When the reaction CH3* + H* → CH4(g) (recombinative desorption) at two neighbouring top atoms (Si-CH3 and Si-H) on otherwise H-terminated Si(111) (A_cell = 1.15 nm²) is calculated with transition-state theory on HSE06-D3(BJ)//r²SCAN+rVV10 (remark: r2SCAN+rVV10 missed its lab check on barriers; a state with two lone dangling bonds may have a lower, spin-polarized form), the log10 of the rate constant of crossing the barrier in s⁻¹ (400 °C) is -9.8, the log10 of the rate constant of crossing the barrier in s⁻¹ (600 °C) is -4.5, the log10 of the rate constant of crossing the barrier in s⁻¹ (800 °C) is -1.2 and the log10 of the rate constant of crossing the barrier in s⁻¹ (1000 °C) is 1.1. When an In atom (neighbours O at 2.13, 2.22, 2.25, 2.27 and 2.36 Å; H at 1.91 Å; nearest metal Ga at 3.17 Å; 1.91 Å from the defect) at an O vacancy holding one H (charge +1; as H on metal; the missing O was bonded to 3 In and 1 Ga; nearest metals In at 2.1 Å, Ga at 2.2 Å, In at 2.3 Å, In at 2.7 Å and Zn at 3.0 Å) in amorphous 4:1:1 indium-gallium-zinc oxide is calculated with r²SCAN (remark: such values missed their lab check, which had only other elements; a learned potential made the glass), the quadrupole coupling C_Q of ¹¹⁵In is -188 MHz and the field-gradient asymmetry η is 0.52. When HF adsorbed on Ru(0001) already carrying 3.9 CO adsorbates per square nanometre (slab cell with a surface area of 1.02 nm²) is calculated with rev-vdW-DF2, the shortest bond from adsorbate F to surface Ru is 2.38 Å and the F-H bond length within the adsorbate is 0.98 Å. When a surface Cu atom (bonded to O, and to Cl of the adsorbate; 0.7 Å below the adsorbate-free surface's top heavy atom; one of 3 alike) beside the adsorbed product of the step HfCl4 → HfCl3* + Cl* on clean (111) surface of Cu2O (coverage = 0.81/nm2) is calculated with HSE06 ΔSCF on r²SCAN+rVV10 geometries (remark: its lab check passed, but had no case like this; another termination may be more stable; the surface is metastable, as it has a lower form; its calibration, in a metal, may not carry over; the product may have lower forms; less sure, as electrons probably drifted into a level that the hole pulls down; less sure for a transition metal in a compound), the core-level Cu 2p3/2 binding energy (from the vacuum level of the adsorbate-free surface, calibrated to one measured line) is 937.36 eV. When the aqueous oxidation of the Si-Si bond of SiH2(OH)-SiH2OH (a cluster model of silicon) by HO2⁻ (3 further explicit waters, etchant at 1 mol/L, multistep oxidation) is calculated with LC-ωPBE-D3(BJ)/SMD//B3LYP-D4 (remark: this method missed its lab check), the Gibbs energy of the reactant complex relative to the separated reactants (25 °C) is -15.8 kJ/mol, the Gibbs energy of the first transition state relative to the separated reactants (Si-O forms, 25 °C) is 11.6 kJ/mol, the Gibbs energy of the intermediate relative to the separated reactants (adduct, 25 °C) is -5.8 kJ/mol, the Gibbs energy of the second transition state relative to the separated reactants (Si-O forms, Si-Si breaks, O-O breaks and H transfer, 25 °C) is 42.2 kJ/mol and the Gibbs energy of the product complex relative to the separated reactants (25 °C) is -578.3 kJ/mol. We ran scalar-relativistic MP2 on an isolated system of one neutral yttrium atom and one neutral iodine atom (pair energy minus the sum of the isolated-atom energies, lowest state found) (remark: not checked against measurements) and found that its interaction energy (1.8 Å apart) is 11.74 eV, its interaction energy (2 Å apart) is 3.012 eV, its interaction energy (2.2 Å apart) is -1.332 eV and its interaction energy (2.4 Å apart) is -3.349 eV. When sulfur-doped InP (F-43m) with a dopant concentration of 7.3×10²⁰ atoms/cm³ (3.7% of the phosphorus replaced) (periodic doping, neutral charge state, lattice vectors held at pristine r2SCAN+rVV10 values, SOC off) is calculated with HSE06 on r²SCAN geometries (remark: this method missed its lab check; the sampled k-points may miss some valleys), the rise of the absorption edge (undoped host with as many electrons in jellium) is 1.085 eV, the optical effective mass (undoped host with as many electrons in jellium) is 0.271 m_e and the unscreened plasma energy (undoped host with as many electrons in jellium) is 1.92 eV. We ran r²SCAN on hexagonal wurtzite AlN containing scandium on 25% of cation sites, arranged as whole columns along [0001] (no applied stress, Al36Sc12N48 supercell, polarity inversion in 48 f.u. via the lowest-energy unconstrained route found) (remark: not checked against measurements) and found that its switching barrier is 74.1 meV per formula unit. When the H-transfer step from adsorbed CH3CH(CH3)OH to the Rh(111) surface, CH3CH(CH3)OH* → CH3CH(CH2)OH* + H* is calculated with optB88-vdW//rev-vdW-DF2 (remark: not checked against measurements), the reaction energy (each species adsorbed separately) is 0.08 eV. When wurtzite-type AlN doped with zinc on 4.17% of the cation sites and oxygen on 4.17% of the anion sites (zero external stress, random alloy modelled by one Al46Zn2N46O2 SQS, no domain walls) is calculated with r²SCAN+rVV10 (remark: not checked against measurements), the elastic constant C11 is 394 GPa, the elastic constant C12 is 138 GPa, the elastic constant C13 is 107 GPa, the elastic constant C33 is 377 GPa and the elastic constant C44 is 117 GPa. When wz-AlN with a cation-site B concentration of 4.17% ((0001) thin film under +1% biaxial strain, one quasirandom Al46B2N48 supercell) is calculated with r²SCAN+rVV10 (remark: this method missed its lab check), the optical permittivity perpendicular to c is 4.26 and the optical permittivity along c is 4.42. We ran RPBE + dilute-defect thermodynamics on Pt on the Al site in Al3Pt2 (P-3m1, no. 164) (1a sublattice of Al) (remark: not checked against measurements) and found that its effective formation energy at low temperature (stoichiometric crystal) is 2.63 eV.